Within r2SCAN meta-GGA, Rb2BaPa2O7 [I4/mmm] is found to have a mean Bader charge (Rb) of 0.85 e, a mean Bader charge (Ba) of 1.60 e, a mean Bader charge (Pa) of 2.91 e and a mean Bader charge (O) of -1.30 e.
Within r2SCAN meta-GGA, In16Co3La4 [#123] is found to have a field gradient Vzz (La) of -3.26 ×10²¹ V/m², a field gradient's asymmetry (La) of 0.66, a quadrupole coupling size (La) of 16.2 MHz and a highest NQR line (La) of 3.32 MHz.